Simulation summary

[SOGGA] indium(III) arsenide, substitutional Ti on the In site (Ti_In), 1 in every 16 substituted (remark: doubtful: it includes the strain energy of another functional's geometry): substitution energy E_sub = 0.43 eV
[DFT-LDA] monoclinic In6N3PAs2 in Cm, substitutional C on the N site (C_N) (site 2 of 3), 1 in every 9 substituted (remark: doubtful: it includes the strain energy of another functional's geometry): substitution energy E_sub = 2.48 eV
[MS1] rhombohedral Pd2Zn3 in R-3m, substitutional Hg on the Zn site (Hg_Zn) (next to 6 Pd and 8 Zn), 1 in every 21 substituted (remark: doubtful: it includes the strain energy of another functional's geometry): substitution energy E_sub = 0.90 eV
[DFT (r2SCAN)] NbWAl10 in P312, Cd substituting for Al (site 2 of 5), 1 in 40: substitution energy E_sub = 1.68 eV
[hybrid DFT (HSE06)] monoclinic MgTi5Ni6 in C2/m, substitutional Sc on the Ti site (Sc_Ti) (site 2 of 3), 1 in every 10 substituted: substitution energy E_sub = -0.20 eV
[DFT (PBEsol)] Ba3BiO in R-3m, Sb substituting for Bi, 1 in 7: substitution energy E_sub = -0.20 eV
[PET-MAD-S 1.6 (machine-learned potential)] D024 TiPt3, substitutional In on the Ti site (In_Ti) (site 1 of 2), 1 in every 8 substituted: substitution energy E_sub = 2.14 eV
[rVV10] trigonal ordered In0.125Ga0.875Te0.375Se0.625 in P3m1, substitutional Sn on the Ga site (Sn_Ga) (site 3 of 7), 1 in every 21 substituted: substitution energy E_sub = 1.02 eV